DFT results

## hexagonal La2O3 in P-3m1, N on O's site next to interstitial H, charge 0, at a 6-fold site of O, C3v symmetry
HSE06 at r2SCAN's lattice results
distance H···O (to the nearest acceptor that the defect's H faces): 2.559 Å
bond length N-H (at the defect): 1.020 Å

## dimerized Ge(100)-(2×1) with one terminal Ge-H bond per dimer atom, etch step (*Ge)2GeF2 + HCl(g) → (*Ge)GeClF2 + *GeH (HCl breaking the Ge-Ge back bond; once the site has reacted with 1 HF), cell area 1.28 nm²
HSE06-D3(BJ)//r2SCAN+rVV10 with a ωB97M-V cluster correction results
remark: r2SCAN+rVV10 missed its lab check on barriers
activation barrier (from the adsorbed state): 2.20 eV
transition-state energy (relative to the separated reactants): 1.92 eV
reverse barrier: 2.13 eV

## clean MgO(100), reaction Mg* + 2 HCl(g) + PMe3(g) → Mg vacancy holding 2 H + MgCl2(PMe3)(g) at a top Mg atom (originally bonded to 5 O), 1.41 nm² supercell
HSE06-D3(BJ)//r2SCAN+rVV10 results
remark: not checked against measurements
overall reaction energy per atom removed: 0.06 eV

## SiO2 on the Si3N4 substrate, Si atom (bonded to 4 N at 1.68 to 1.82 Å; 0.0 Å from the defect's centre; 6.4 Å into the amorphous Si3N4 from the interface) at a Si dangling bond (backed by three N) (charge +1; 6.4 Å into the amorphous Si3N4 from the interface) in a stack
HSE06 ΔSCF results
remark: atoms' shifts narrowly missed their lab check; one small model of the interface; the frozen core made Si's shifts 12% too large in test molecules
core-level Si 2p binding-energy shift (relative to the same atom without the defect): 1.43 eV

## Al3Ir intermetallic in P63/mmc
r2SCAN meta-GGA results
remark: not checked against measurements; the lattice has imaginary phonons at 295 K in one or more functionals
Fermi surface area summed over both spins: 11.1 Å⁻²
mean Fermi velocity: 6.62 ×10⁵ m/s
density of states at the Fermi level: 0.226 states/(eV atom)

## clean Mo(110) surface, surface Mo atom (bonded to 2 H and 10 Mo, and to S of the adsorbate; 0.1 Å above the adsorbate-free surface's top heavy atom) beside reacted H2S (split into S (on Mo) and 2 × H (on Mo)), areal coverage of 0.89 per square nanometer
r2SCAN+rVV10 results
remark: other products may be lower
bond length Mo-H: 2.01 Å
shortest bond length Mo-Mo: 2.75 Å
longest bond length Mo-Mo: 3.18 Å
bond length Mo-S (to the adsorbate): 2.75 Å

## freestanding anatase (I41/amd) TiO2 (112) slab with 10 cation layers, pristine surface
r2SCAN+rVV10 results
remark: not checked against measurements
surface energy (mean of both faces): 1.18 J/m2
magnitude of the difference between its faces' vacuum levels: 0.01 eV

## Rh_Ta substitutional defect in amorphous TaB2, averaged over the different sites
PBEsol on r2SCAN geometries results
remark: not checked against measurements; a learned potential made the glass; sites were chosen for an easy hop of the host's atom
barrier to hop into a neighbouring Ta vacancy: 0.62 eV

## Zr(CH2)(CH3)(ads) → Zr(CH3)(ads) + CH2(ads) on ZrSi2(021) (Si termination, axis order c < a < b)
r2SCAN+rVV10//rev-vdW-DF2 results
remark: the same calculation in rev-vdW-DF2 missed its lab check; the barrier may be too low, as DFT didn't follow the whole path
activation barrier from the adsorbed reactant: 1.26 eV

## P6_3mc GaN with a substitutional Se_N concentration of 6.1×10²⁰ cm⁻³ (1.39% of N sites), periodic neutral impurities, r2SCAN lattice of the undoped host, spin-orbit coupling neglected
TASK on r2SCAN geometries results
remark: not checked against measurements
shift of the valence band edge on doping (aligned at the host's cores): -0.010 eV
spectral weight kept by the valence band edge: 99 %
share of the valence band edge on Se: 0.9 %
shift of the conduction band edge on doping (aligned at the host's cores): -0.030 eV
spectral weight kept by the conduction band edge: 98 %
share of the conduction band edge on Se: 0.4 %

## gaseous Sc(C5HMe4)2(BH4) (C5HMe4 has SMILES Cc1c(C)c(C)[cH-]c1C), from the crystal with space group P21/c, 4 formula units per primitive cell
rev-vdW-DF2 results
dipole moment: 3.64 D
mean Sc-C bond length: 2.466 Å
mean Sc-B bond length: 2.515 Å

## amorphous In-Zn oxide (In:Zn = 1:3), O atom (bonded to 2 In and 1 Zn at 1.94 to 2.19 Å), defect-free, quenched sample 2
r2SCAN meta-GGA results
remark: such values missed their lab check; a learned potential made the glass
quadrupole coupling C_Q of ¹⁷O: 2.85 MHz
field-gradient asymmetry η: 0.71